At the DD-PBE0 + transition-state theory with r²SCAN prefactors level, oxygen vacancy in low-density amorphous InGaZnO₄ (4.75 g/cm³) (N = 168 atoms, sample 2) (remark: a learned potential made the glass; not checked against measurements; the highest saddle's energy is only estimated) shows a log10 of the defect's diffusivity in cm²/s (charge +2, at 100 °C) of -26.6, a log10 of the defect's diffusivity in cm²/s (charge +2, at 200 °C) of -21.0, a log10 of the defect's diffusivity in cm²/s (charge +2, at 300 °C) of -17.3 and a log10 of the defect's diffusivity in cm²/s (charge +2, at 400 °C) of -14.7.